Computed values

[transition-state theory on rev-vdW-DF2//r2SCAN+rVV10] amorphous Si3N4 with 4.3 NH2 and 4.3 NH per nm², reaction NH2* + BuCCH → C6H9* + NH3 (BuCCH = 1-hexyne), 1.16 nm² cell, gas at 10 Pa (remark: this method missed its lab check on sticking probabilities; its edge-sharing tetrahedra may be unusually reactive; one patch of a glass that a learned potential made; the slab has a lower form; with estimated vibrations): log10 of the net rate per site in s⁻¹, ignoring competing reactions (150 °C) = -15.9, log10 of the net rate per site in s⁻¹, ignoring competing reactions (250 °C) = -13.0, log10 of the net rate per site in s⁻¹, ignoring competing reactions (350 °C) = -11.1, log10 of the net rate per site in s⁻¹, ignoring competing reactions (450 °C) = -9.6
[transition-state theory on optB88-vdW//r2SCAN+rVV10] W(110) (clean surface), reaction Mo(PhEt)2 → C16H19Mo* + H* (by C-H scission; Mo(PhEt)2 = bis(ethylbenzene)molybdenum) at a full inhibitor layer of aniline (bound by aniline → C6H6N* + ½ H2; 2.0 per nm²), less one molecule per cell,, 1.48 nm² slab cell, gas phase at 10 Pa (remark: not checked against measurements; a structure isn't fully relaxed; assumes that the H is carried off; with estimated vibrations): log10 of the net rate per site in s⁻¹, ignoring competing reactions (150 °C) = 4.2, log10 of the net rate per site in s⁻¹, ignoring competing reactions (250 °C) = 4.1, log10 of the net rate per site in s⁻¹, ignoring competing reactions (350 °C) = 4.1
[transition-state theory on rev-vdW-DF2//r2SCAN+rVV10] Si(100)-(2×1), with one H on each dimer atom, reaction BCl3 → BCl2* + Cl* (opening one of the surface's Si-Si bonds), 1.18 nm² cell, gas at 10 Pa (remark: this method missed its lab check on sticking probabilities; with estimated vibrations): log10 of the net rate per site in s⁻¹, ignoring competing reactions (150 °C) = -18.3, log10 of the net rate per site in s⁻¹, ignoring competing reactions (250 °C) = -14.7, log10 of the net rate per site in s⁻¹, ignoring competing reactions (350 °C) = -12.4, log10 of the net rate per site in s⁻¹, ignoring competing reactions (450 °C) = -11.9
[transition-state theory on r2SCAN+rVV10] disordered RuO2 layer on Ru(0001), with 3.8 OH per nm² (a model of ruthenium's native oxide), reaction WF6 → WF5* + F* (with further changes of bonds), 1.57 nm² slab cell, gas phase at 10 Pa (remark: this method missed its lab check on sticking probabilities; includes a rearrangement of the surface; one patch of a glass that a learned potential made; other bonds change too; the product can fall back, so it assumes a further step that takes 1 s): log10 of the net rate per site in s⁻¹, ignoring competing reactions (150 °C) = 4.0, log10 of the net rate per site in s⁻¹, ignoring competing reactions (250 °C) = 2.5, log10 of the net rate per site in s⁻¹, ignoring competing reactions (350 °C) = 0.3, log10 of the net rate per site in s⁻¹, ignoring competing reactions (450 °C) = -1.4
[transition-state theory on r2SCAN+rVV10] non-crystalline SiO2 with 4.1 surface OH groups per square nanometer, reaction Ru(acac)2(CO)2 → Ru(acac)2(CO)* + CO (Ru(acac)2(CO)2 = bis(acetylacetonato)dicarbonylruthenium) at a full inhibitor layer of (dimethylamino)trimethylsilane (bound by SiMe3(NMe2) + H* → SiC3H9* + C2H7N; 2.8 per nm²), less one molecule per cell,, 1.45 nm² slab cell, gas phase at 10 Pa (remark: not checked against measurements; an unconfirmed saddle; crowded by its periodic images; one patch of a glass that a learned potential made; the slab has a lower form; with estimated vibrations): log10 of the net rate per site in s⁻¹, ignoring competing reactions (150 °C) = -20.4, log10 of the net rate per site in s⁻¹, ignoring competing reactions (250 °C) = -17.3, log10 of the net rate per site in s⁻¹, ignoring competing reactions (350 °C) = -15.1
[transition-state theory on rev-vdW-DF2//r2SCAN+rVV10] amorphous Al2O3 with 7.2 OH per nm², reaction C5HF6O2* + H2 → Hhfac + H* at a full inhibitor layer of hexafluoroacetylacetone (enol) (bound by Hhfac + OH* → C5HO2F6* + H2O; 2.7 per nm²), 1.11 nm² cell, gas at 10 Pa (remark: r2SCAN+rVV10 missed its lab check on layers' densities and losses; one patch of a glass that a learned potential made; the loss may only thin the layer; the slab has a lower form): log10 of the net rate per site in s⁻¹, ignoring competing reactions (150 °C) = -18.3, log10 of the net rate per site in s⁻¹, ignoring competing reactions (250 °C) = -14.3, log10 of the net rate per site in s⁻¹, ignoring competing reactions (350 °C) = -11.6, log10 of the net rate per site in s⁻¹, ignoring competing reactions (450 °C) = -9.6
[transition-state theory on optB88-vdW//r2SCAN+rVV10] OH-terminated wz-CoO(0001), 5.7 bridge-bonded OH per nm², a model for cobalt's native oxide, reaction O-H* + Hf(NMe2)4 → O-Hf(NMe2)3* + HNMe2 (Hf(NMe2)4 = tetrakis(dimethylamido)hafnium) at a full inhibitor layer of acetic acid (bound by AcOH + OH* → C2H3O2* + H2O; 5.7 per nm²), less one molecule per cell,, 1.40 nm² slab cell, gas phase at 10 Pa (remark: not checked against measurements; this method nearly closes the oxide's gap; with estimated vibrations): log10 of the net rate per site in s⁻¹, ignoring competing reactions (150 °C) = -11.0, log10 of the net rate per site in s⁻¹, ignoring competing reactions (250 °C) = -10.3, log10 of the net rate per site in s⁻¹, ignoring competing reactions (350 °C) = -9.8
[transition-state theory on optB88-vdW//r2SCAN+rVV10] bare Cu(111), reaction RuO4 → RuO3* + O* at a full inhibitor layer of benzenethiol (bound by PhSH → C6H5S* + ½ H2; 5.4 per nm²), less one molecule per cell,, 1.48 nm² cell, gas at 10 Pa (remark: not checked against measurements; from a constrained structure, not a true saddle; the adsorbed precursor is ionized, so this holds only at about one per cell; the inhibitors move aside, over an unknown barrier; the top may be a constrained point on the way into the layer; with estimated vibrations): log10 of the net rate per site in s⁻¹, ignoring competing reactions (150 °C) = -2.9, log10 of the net rate per site in s⁻¹, ignoring competing reactions (250 °C) = -2.2, log10 of the net rate per site in s⁻¹, ignoring competing reactions (350 °C) = -1.7